Computed values

1. LaNi<sub>2</sub>P<sub>2</sub> (I4/mmm), at 6 GPa: vdW-DF2 lowest optical phonon frequency at Γ (imaginary shown as negative) 65.66 1/cm
2. Mo<sub>2</sub>S<sub>2</sub>SeTe (Cm), (100) in-plane biaxial strain of -2%: PET-OMAD-S+D3(BJ) (machine-learned potential) lowest optical phonon frequency at Γ (imaginary shown as negative) 123.0 1/cm